- Ti4CuGa in I422, #97: PBEsol formation energy -0.17 eV/atom
- BaIrNiAg in R3m, #160: LDA volume per atom 21.2 A^3/atom
- PbSc2SnO6 in R3: PBEsol single-crystal elastic constant C13 93.92 GPa, single-crystal elastic constant C33 195.6 GPa, single-crystal elastic constant C44 55.26 GPa, Voigt-Reuss-Hill Poisson ratio ν_VRH 0.322, v_L (polycrystal) 5.854 km/s, transverse sound velocity v_t of the polycrystalline aggregate 3.002 km/s
- GaSiP in R3m, #160: PET-OMAD-S (machine-learned potential) (remark: without LO-TO splitting) highest-frequency Γ mode without LO–TO splitting 490 cm-1
- Sr2Ta2O7 in Cmcm, #63, at 20 GPa: PBEsol computed band gap E_g 2.60 eV [experimental value: Sr2Ta2O7 (Cmcm) at ambient pressure: band gap = 4.6 eV (powder)]
- SrTiF6 in R-3m, #166: PBEsol (remark: doubtful) hole conductivity effective mass (directional harmonic mean) 2.825 m_e
- Cd4MgSTe4 in R3m, #160: PET-MAD-S 1.6+D3(BJ) (machine-learned potential) volume per atom 32.2 A^3/atom
- ScHfZr2N in P4/mmm, #123: r²SCAN volume per atom 18.8 A^3/atom